Calculated properties

Task: estimate the HSE06 ΔSCF on r2SCAN geometries result for Ge on Ga's site next to O on N's site in wurtzite GaN (space group P63mc) (charge 0, atom: Ga with 1 O at 1.89 Å and 3 N at 1.94 to 1.95 Å, 1.9 Å from the defect) (remark: such values missed their lab check, which had only other elements).
Answer: core-level Ga 2p binding-energy shift (relative to the perfect crystal) 0.16 eV

Q: What does HSE06 ΔSCF on r2SCAN geometries give for a Ga atom (neighbours O at 1.87, 1.92, 1.98 and 2.00 Å; H at 1.68 Å; nearest metal Ga at 2.95 Å; 1.68 Å from the defect) at an O vacancy holding two H (charge 0; as two H on metals; the missing O was bonded to 1 In and 3 Ga; nearest metals Ga at 2.1 Å, Ga at 2.1 Å, In at 2.3 Å, Ga at 2.8 Å and In at 3.5 Å) in amorphous indium-gallium oxide (1:5 In:Ga) (remark: not checked against measurements; a learned potential made the glass)?
A: The core-level Ga 2p binding-energy shift (relative to its element's mean in the defect-free film) is -0.35 eV.